DFT results

Within LDA, Si3N2O3 (Cmc21, no. 36) is found to have a mean electron mass of 0.57 m_e. Within PBEsol, Ga4B3P7 (Cm, no. 8) (+3% [001] uniaxial strain, lateral dimensions fixed) is found to have a mean electron mass of 0.32 m_e. Within PBE, lutetium tantalum niobium oxide (Lu2TaNbO8) (P2, no. 3) is found to have a mean electron mass of 3.39 m_e. wurtzite AlN (P63mc, no. 186) (uniaxial strain ∥ [11-20]: +1%) was studied in PBEsol, where its mean electron mass equals 0.30 m_e. calcite (CaCO3) was studied in PBE (remark: doubtful), where its mean electron mass equals 2.21 m_e. YSc2In2N5 (Imm2) (+2% biaxial strain in the (001) plane, other dimensions held) was studied in optB88-vdW (remark: doubtful), where its mean electron mass equals 0.29 m_e. Within PBEsol, Sr2ZrHfO6 (I4/m) is found to have a mean electron mass of 0.66 m_e. A sheet of Pb3SO6 was studied in PBEsol, where its mean electron mass equals 0.58 m_e. cubic SnSrO3 (at 10 gigapascals) was studied in r2SCAN, where its mean electron mass equals 0.25 m_e. Within GLLB-SC, Sn3Ge3N8 (R-3m, no. 166) (+2.25% isotropic strain within the (0001) plane) is found to have a mean electron mass of 0.12 m_e. Within PBE, lanthanum yttrium oxide (La3YO6) (P3m1, no. 156) (remark: doubtful) is found to have a mean electron mass of 1.68 m_e. Within PBE, hafnium zirconium titanium oxide (Hf2ZrTiO8) (Pmm2, no. 25) (+2% isotropic strain within the (001) plane) is found to have a mean electron mass of 1.32 m_e.